Crystal	Case	Functional	Minimum C-Mo internuclear distance [Å]	Bader-analysis charge state of the carbon solute (negative = electrons gained) [e]	V_Vor of solute C [Å^3]
asymmetric coincidence-site-lattice GB in bcc Mo, Σ = 75, 52.2°, (3 -4 0)/(2 -11 10), with C interstitial	140 sites prescreened with a machine-learned potential, this one at rank 1 from the most stable, 0.67 solute atoms per square nanometre	r2SCAN	2.13	-1.50	10.7